Simulation summary

According to HISS, Ca2CuNiSi4 (Imm2) has a volume of 17.8 Å³/atom.